Compound & Symmetry & Case & Method & Remark & Electron work function [eV] \\
\hline
SrNiCuSi(11-20) slab & P-6m2, No. 187 & 10.1-Å-thick slab & r2SCAN & - & 3.29 \\
TaNbCSe$_{2}$ & P3m1, No. 156 & two-dimensional structure, 3 ML & MS-B86bl & doubtful: the differences between the cells may be largely numerical noise or rounding & 4.91 \\
BaGa$_{2}$Si$_{2}$(100) slab & Cmcm, No. 63 & 8.5-Å-thick slab & v2-sregTM & - & 3.33 \\
Hf$_{5}$N$_{4}$(10-11) slab & R-3m, No. 166 & 5.5-Å-thick slab & PBEsol & - & 3.96 \\